Compound, Space group, System, Functional, Remark, Energy of formation [eV]
WHg2O4, "C2/c, No. 15", "neutral vacancy on the Hg sublattice, 28-atom cell, from the pure elements", DFT-HSE06, doubtful: it includes the strain energy of another functional's geometry, 1.2
Hf2NbAl, P4/mmm, "neutral Nb-on-Al antisite, 32-atom cell, from the pure elements", DFT-PBEsol, -, 1.6
In5Al3As8, P222, "neutral Al vacancy (site 2 of 2), 32-atom cell, from the pure elements", r2SCAN+D3(BJ), -, 4.3
InAgSr6, "C2/m, No. 12", "neutral H interstitial, 32-atom cell, from the pure elements", r2SCAN+D3(BJ), -, -0.8
Al3Ga2In2N7, "R3m, No. 160", "neutral vacancy on the In sublattice (site 1 of 2), 42-atom cell, from the pure elements", PET-OMat-S (machine-learned potential), -, 5.4
Cu3Au2, "R-3m, No. 166", "neutral vacancy on the Au sublattice, 35-atom cell, Cu-rich", MACE-MPA-0 (machine-learned potential), -, 1.3
ordered CdS0.25Se0.5Te0.25, "Pma2, No. 28", "neutral Te-on-Se antisite defect (site 1 of 2), 32-atom cell, from the pure elements", PET-OMAD-S (machine-learned potential), -, 0.5
MgWPt2, P4/mmm, "neutral Pt-on-Mg antisite, 32-atom cell, from the pure elements", DFT-r2SCAN, -, 0.1
ordered AlP0.25As0.75, "Pm, No. 6", "neutral Al-on-P antisite defect, 32-atom cell, from the pure elements", DFT-PBEsol, -, 4.2
CrRb2H5, "P4/mmm, No. 123", "neutral vacancy on the H sublattice (2-fold site), 32-atom cell, from the pure elements", DFT-PBEsol, not the ground state, 0.9
CaRhCoP2, I-4m2, "neutral Co-on-Rh antisite, 25-atom cell, from the pure elements", DFT-r2SCAN, -, 0.4
Nb4Hf2CN5, "P3m1, No. 156", "neutral vacancy on the N sublattice (site 4 of 5), 48-atom cell, from the pure elements", DFT-r2SCAN, -, 3.2
Y3Sc3IrTe2, P31m, "neutral Ir interstitial, 27-atom cell, from the pure elements", PET-OMAD-S (machine-learned potential), -, 0.1
HfFeRhIn, F-43m, "neutral Hf-on-Fe antisite, 32-atom cell, from the pure elements", DFT-r2SCAN, doubtful, 0.3
IrTiGe, "P-62c, No. 190", "neutral vacancy on the Ti sublattice, 36-atom cell, from the pure elements", DFT-PBEsol, -, 3.3
Rh7Ir, "Fm-3m, No. 225", "neutral vacancy on the Ir sublattice, 32-atom cell, Rh-rich", r2SCAN+D3(BJ), -, 1.8